Q: What does ωB97M(2)//PBE0-D3(BJ) give for the gas-phase reaction SiH3CH3 → SiH2CH3 + H (remark: not checked against measurements)?
A: The reaction enthalpy at 298 K is 389.9 kJ/mol.

Q: What does ωB97M-V/SMD//B3LYP-D4 give for the aqueous cleavage of the Si-N bond of Si(NH2)2F-NHSiH3 (a cluster model of silicon nitride) by H3PO4 (1 further explicit water, etchant at 1 mol/L, associative path) (remark: this method missed its lab check)?
A: The ΔG_RC relative to isolated reactants (T = 25 °C) is 5.1 kJ/mol, the free energy of the Si–O bond-forming transition state TS1 relative to the isolated reactants at 25 °C is 10.7 kJ/mol, the ΔG for forming the first intermediate, an adduct, from the separate reactants at 25 °C is -41.5 kJ/mol, the Gibbs energy ΔG at 25 °C of transition state 2 (2 hydrogen transfers) referenced to infinitely separated reactants is -22.3 kJ/mol, the second-intermediate free energy referenced to the free reactants (adduct, 25 °C) is -68.8 kJ/mol and the G_rel of the 3rd TS (Si-O bond-forming step, T = 25 °C, zero at separated reactants) is -40.6 kJ/mol.

Q: What does PBE0-D3(BJ)//ωB97X-D3(BJ) (ωB97X-V for some structures) give for the reactant complex of the gas-phase ligand exchange MoOF4 + AlH(CH3)2 → MoH(O)F3 + Al(CH3)2F (singlet) (remark: not checked against measurements)?
A: The H(298 K) − ΣH(free reactants, 298 K) is -59.9 kJ/mol.

Task: estimate the r2SCAN on PBEsol geometries result for randomly located hydrogen interstitial defects (H_i) in Al2 Cu1 (I4/mcm) (concentration of 2.9 per 100 host sites).
Answer: approx. Cu share of PDOS(E_F) 55 %, approx. Al share of PDOS(E_F) 45 % and approx. H share of PDOS(E_F) 0.0 %

Task: estimate the B2GP-PLYP-D3(BJ)//ωB97X-D3(BJ) result for gaseous MoO(OMe)2 (name: dimethoxooxomolybdenum) (remark: a ground state's spin is unsure).
Answer: singlet–triplet electronic energy gap (E_T − E_S) 0.15 eV

Q: What does r2SCAN + SOC + Boltzmann transport with a constant mean free path give for Li1 Rh3 (Imm2) (crystal structure from r2SCAN, cell edges a, c, b in order of increasing length) (remark: not checked against measurements)?
A: The transverse orbital magnetoresistance ratio averaged over three axes for field times mean free path of 100 T nm is 0.95 %, the transverse orbital magnetoresistance ratio averaged over three axes for field times mean free path of 1000 T nm is 31 %, the longitudinal orbital magnetoresistance Δρ/ρ at Bℓ = 100 T nm, averaged over three axes is 0.20 % and the longitudinal orbital magnetoresistance Δρ/ρ at Bℓ = 1000 T nm, averaged over three axes is 5.9 %.

Q: What does RPBE//rev-vdW-DF2 give for IrF₅* + AlH₃F* → IrHF₅* + AlH₂F* on Ir(111) (remark: this method puts whole depositions too far uphill; a bond is so stretched that an adsorbate may be little more than its pieces)?
A: The reaction energy with each species adsorbed separately is 0.33 eV.

Q: What does DFT (PBEsol) give for Cu1 La1 Sb2 (P4/nmm) (crystal structure from r2SCAN) (remark: without dispersion, so weakly bound layers or chains may lie too far apart)?
A: The ballistic-limit conductance per cross-sectional area, current crossing the (001) plane is 0.117 ×10¹⁵ S/m², the ballistic-limit conductance per cross-sectional area, current crossing the (100) plane is 0.460 ×10¹⁵ S/m², the ballistic-limit conductance per cross-sectional area, current crossing the (110) plane is 0.402 ×10¹⁵ S/m², the ballistic-limit conductance per cross-sectional area, current crossing the (101) plane is 0.429 ×10¹⁵ S/m² and the ballistic-limit conductance per cross-sectional area, current crossing the (111) plane is 0.388 ×10¹⁵ S/m².

Q: What does HSE06 on r2SCAN geometries give for an In atom (bonded to 6 O; 3.75 Å from the defect) at an O vacancy holding two H (charge +2; as one H on metal and a hydroxyl; the missing O was bonded to 2 In, 1 Ga and 1 Zn; nearest metals In at 2.1 Å, Zn at 2.2 Å, In at 2.2 Å, Ga at 2.4 Å and Ga at 3.7 Å) in amorphous multicomponent oxide with In, Ga and Zn cations in a mole ratio of 10:1:1 (remark: such values missed their lab check, which had only other elements; a learned potential made the glass)?
A: The ¹¹⁵In nuclear quadrupole coupling constant (C_Q) is 252 MHz.

Q: What does r2SCAN meta-GGA give for Li1 Ni2 Sn1 (Fm-3m) (remark: not checked against measurements; the lattice has imaginary phonons at 295 K in one or more functionals)?
A: The Fermi surface area (both spin channels included) is 41.7 Å⁻², the mean Fermi velocity v_F is 6.29 ×10⁵ m/s and the density of states at the Fermi level is 0.573 states/(eV atom).

Task: estimate the transition-state theory on ωB97M-V//r2SCAN+rVV10 result for butanethiol adsorbed on a-SiO₂ (4.1 OH/nm²) (10 Pa gas pressure, 1.45 nm² cell) (remark: not checked against measurements; one patch of a glass that a learned potential made; the slab has a lower form).
Answer: log10 of the equilibrium fractional coverage by the intact molecule at 250 °C, ignoring reactions -5.1

Task: estimate the ωB97M-V//ωB97X-D3(BJ) result for gaseous Si(iPr)Cl2 (name: dichloro(isopropyl)silicon).
Answer: proportion of Si 3p character in the extra electron's orbital in the optimised anion structure 42 %, proportion of Si 3s character in the extra electron's orbital in the optimised anion structure 23 %, proportion of Cl 3p character in the extra electron's orbital in the optimised anion structure 16 %, proportion of C 2p character in the extra electron's orbital in the optimised anion structure 11 % and r.m.s. radius of the attached electron's orbital in the geometry-optimised anion 2.0 Å

Task: estimate the PBEsol ΔSCF on HSE06 geometries result for an In atom (bonded to 5 O at 2.06 to 2.38 Å; 2.5 Å from the defect's centre; 0.9 Å into the bixbyite In2O3 from the interface) at an O vacancy (charge +2; 1.2 Å into the amorphous Al2O3 from the interface) in a stack of amorphous Al2O3 on bixbyite In2O3(001) (remark: atoms' shifts narrowly missed their lab check; one small model of the interface).
Answer: core-level In 3d binding-energy shift (relative to the mean line inside the bixbyite In2O3 without the defect) 1.06 eV, initial-state part of the In 3d shift (relative to the mean line inside the bixbyite In2O3 without the defect) 0.96 eV and final-state (screening) part of the In 3d shift (relative to the mean line inside the bixbyite In2O3 without the defect) 0.10 eV

Task: estimate the ωB97M-V/SMD//B3LYP-D4 with 12 explicit outer waters result for the aqueous equilibrium [TiO(C3H2O4)(H2O)3] + C3H4O4 ⇌ [Ti(C3H3O4)2(OH)2(H2O)] + H2O (ligand, in any protonation state: malonate) (remark: not checked against measurements, and ωB97M-V/SMD's mean absolute error on binding constants is 1.8 log units).
Answer: log K value for the reaction at 25 °C 0.3 and standard reaction Gibbs energy at 25 °C -1.8 kJ/mol

Task: estimate the transition-state theory on HSE06-D3(BJ)//r2SCAN+rVV10 result for the reaction O-H* + Hf(MeCp)2Me(OMe) → O-Hf(MeCp)2(OMe)* + CH4 (Hf(MeCp)2Me(OMe) = methoxo(methyl)bis(methylcyclopentadienyl)hafnium) at a full inhibitor layer of butylphosphonic acid (bound by BuPO3H2 + OH* → PC4H10O3* + H2O; 3.3 per nm²) on a-HfO₂ (6.7 OH/nm²) (10 Pa gas pressure, 1.19 nm² cell) (remark: not checked against measurements; a spectator ligand has slipped on or left its metal; an unconfirmed saddle; one patch of a glass that a learned potential made; with estimated vibrations).
Answer: log10(k/s⁻¹) from the adsorbed state at 250 °C -14.5

Task: estimate the r2SCAN meta-GGA result for F interstitial in an amorphous In-Ga mixed oxide (In:Ga = 1:2 by moles of metal) (-1 charge state, F as fluoride coordinated to two In atoms at 2.11 and 2.13 Å) (remark: a learned potential made the glass).
Answer: maximum harmonic wavenumber ν̃_max of the defect atoms, host held fixed 390 cm^-1 and Bader charge on that F atom -0.77 e

Task: estimate the HSE06 ΔSCF result for the mean line of the regular Al atoms inside the amorphous Al2O3 in a stack of ZrO₂ on Al₂O₃ (both amorphous) (remark: one small model of the interface).
Answer: binding energy (BE) of aluminum 2p electrons referred to the top of the valence band of amorphous ZrO₂, calibrated using one measured line 71.80 eV

Q: What does DLPNO-CCSD(T)/CBS//B3LYP-D4 plus ωB97M-V/SMD solvation give for the aqueous cleavage of the Si-C bond of Si(OH)3-C2H5 (a cluster model of a low-k film, as made or after a plasma) by water (3 further explicit waters, in pure water, an alternative to the lowest path found, direct path with no adduct) (remark: this method missed its lab check)?
A: The ΔG‡ at 25 °C (maximum rise in G from the reactants or any prior minimum) is 218.9 kJ/mol.

Task: estimate the transition-state theory on rev-vdW-DF2//r2SCAN+rVV10 result for the reaction [C6H6N]* + Hf(NMe2)4 → NMe2* + [C6H6N]Hf(NMe2)3 (Hf(NMe2)4 = tetrakis(dimethylamido)hafnium) at a full inhibitor layer of aniline (bound by aniline → C6H6N* + H*; 4.5 per nm²) on bare TiSi₂ (C54) (001) (10 Pa gas pressure, 1.57 nm² cell) (remark: not checked against measurements; a surface atom is drawn up, over an unknown barrier; an inhibitor lifts off the surface, over an unknown barrier; from a constrained structure, not a true saddle; the slab has a lower form; with estimated vibrations).
Answer: log10(k/s⁻¹) from the adsorbed state at 250 °C -34.7

Q: What does r2SCAN-D4//ωB97X-D3(BJ) give for gaseous IrI2 (name: iridium diiodide) (remark: not checked against measurements; probably a little low, as the bonds to iodine come out too short)?
A: The VEA is 2.96 eV and the VDE (anion) is 3.09 eV.

Q: What does ωB97M(2) with measured sublimation enthalpies and rev-vdW-DF2's formation energy of the solid give for the deposition of NbSi₂(s) from NbCl₅(g) and 13/8 Si₂H₆(g), releasing 5/4 SiCl₄(g) and 39/8 H₂(g) (remark: the same calculation in ωB97M-V missed its lab check)?
A: The ΔH_r at 298 K is -3.71 eV.

Task: estimate the r2SCAN+rVV10 result for Pca2₁ HfO₂ with 3.12% Sr on cation sites, compensated by vacancies on 1.56% of O sites (0% biaxially strained (111) film, disorder represented by a single Hf₃₁SrO₆₃ SQS, concerted polarization flip, polar and spacer layers exchanging roles) (remark: this method missed its lab check; another path to the same state is lower; real films switch at far lower fields).
Answer: intrinsic coercive field from the maximum slope of the switching path, forward 15.4 MV/cm and intrinsic coercive field from max. dE/dP along the path, backward switching 13.5 MV/cm

Task: estimate the RPBE result for a single Ru atom adsorbed on Ni(100).
Answer: place-exchange energy with a surface atom -0.329 eV

Q: What does CCSD(T)//ωB97X-D3(BJ) give for gaseous AlMe2(CF3) (name: dimethyl(trifluoromethyl)aluminium) (remark: not checked against measurements)?
A: The EA_adiab is 0.71 eV and the VDE (anion) is 1.58 eV.